DFT results

| crystal | symmetry | theory | result |
|---|---|---|---|
| Tl2CdO2 | R-3m | DD-r2SCANH with spin-orbit coupling | energy by which the lowest direct gap exceeds the band gap with the DD-r2SCANH functional 0.86 eV |
| Al2GeTe | P3m1 | r²SCAN | mass density 3.76 g/cm³; cohesive energy (E_coh) 3.43 eV per atom; N(E_F) 0.376 per eV per atom |
| K12BaY13BiS25 | P1 | r²SCAN | mass density 3.36 g/cm³; E_hull (compound itself excluded from the hull) 18 meV atom⁻¹; cohesive energy (E_coh) 4.87 eV per atom |
| Be2SiO4 | R-3 | HSE06 | net magnetic moment μ 0.00 μB per atom |